- tetragonal KTlTe2 in I4/mcm, No. 140, substitutional lead on the thallium site (Pb(Tl)), 1/8 substitution: r2SCAN+rVV10 (remark: doubtful) substitutional energy -0.07 eV
- tetragonal InSb2O4Br in P4/mmm, No. 123, substitutional selenium on the bromine site (Se(Br)), 1/4 substitution: PBEsol substitutional energy 1.94 eV
- TaSn3S4Se4 in Pm, Cl substituting for Se (site 1 of 3), 1 in 8: r2SCAN+D3(BJ)+SOC (remark: doubtful: it includes the strain energy of another functional's geometry) substitutional energy -0.94 eV
- triclinic ordered Ga0.5Al0.5As in P1, No. 1, substitutional tellurium on the arsenic site (Te(As)) (site 1 of 6), 1/12 substitution: AM05 (remark: doubtful: it includes the strain energy of another functional's geometry) substitutional energy 1.02 eV
- Ca4Al6O13 in I-43m, In substituting for Ca, 1 in 8: PET-OMat-S (machine-learned potential) substitutional energy 4.38 eV
- B20 NiSi in P213, Li substituting for Ni, 1 in 16: PBEsol substitutional energy 1.11 eV
- rhombohedral Sc2PBi in R-3m, No. 166, substitutional hafnium on the scandium site (Hf(Sc)), 1/14 substitution: PBEsol substitutional energy 0.67 eV
- rhombohedral YSc2Pd4Zn in R-3m, No. 166, substitutional gallium on the zinc site (Ga(Zn)), 1/4 substitution: GAM substitutional energy -0.62 eV
- monoclinic In2Ga2PAs3 in C2, No. 5, substitutional germanium on the arsenic site (Ge(As)) (site 1 of 2), 1/12 substitution: LDA (remark: doubtful: it includes the strain energy of another functional's geometry) substitutional energy 1.14 eV
- tetragonal Hf3Co2Cu in P4/mmm, No. 123, substitutional cadmium on the copper site (Cd(Cu)), 1/4 substitution: BLYP (remark: doubtful: it includes the strain energy of another functional's geometry) substitutional energy 0.67 eV
- monoclinic Ba2ZnO3 in C2/c, No. 15, substitutional germanium on the zinc site (Ge(Zn)), 1/4 substitution: r2SCAN+rVV10 (remark: doubtful: it includes the strain energy of another functional's geometry) substitutional energy 1.05 eV
- cubic PbZn3S4 in P-43m, No. 215, substitutional aluminum on the zinc site (Al(Zn)), 1/12 substitution: r2SCAN+rVV10 substitutional energy 0.59 eV